Calculated properties

| Formula | Symmetry | Theory | Result |
|---|---|---|---|
| hexagonal Na3ScO3 | P63/mcm, hexagonal | DFT (r2SCAN) | heat of formation -2.24 eV atom⁻¹ |
| RbTl4S3 | I422 | DFT-PBEsol | V/N 29.6 Å³/atom |